- Sr2Hf3O8 [C2/m, No. 12]: DFT-r2SCAN calculated widest gap near the Fermi level 4.851 eV, calculated gap between filled and empty levels 4.851 eV
- P2S7 [P-1, No. 2]: HSE06+D3 calculated widest gap near the Fermi level 2.983 eV, calculated gap between filled and empty levels 2.983 eV
- BiInF6 [R-3, No. 148]: PET-MAD-S 1.6 (machine-learned potential) (remark: doubtful: it relaxed to a cell whose proportions differ from the given one's by over 8%) lowest optical phonon at the zone centre (negative if imaginary) 74.13 cm⁻¹
- GeO2 [C2/m, No. 12], (001) face, d_slab = 10.6 Å: DFT-r2SCAN ionization energy 8.73 eV
- Pd5Sn7 [I4mm, No. 107]: DFT-r2SCAN lattice constant a 8.727 Å, lattice constant c 6.648 Å
- Hf4ZnInC2 [P-6m2], Cd substituting for In, 1 in 4: DFT-HSE06 density of states within about 0.4 eV of the Fermi level 0.381 states/eV per atom
- Sr3BiO6 [R-3, No. 148], Sn_Bi center, 1 in every 4 substituted: DFT-HSE06 (remark: doubtful: it includes the strain energy of another functional's geometry) substitution energy 0.06 eV
- delta-WN [P-6m2], Zr substituting for W, 1 in 18: r2SCAN-L density of states within about 0.4 eV of the Fermi level 0.510 states/eV per atom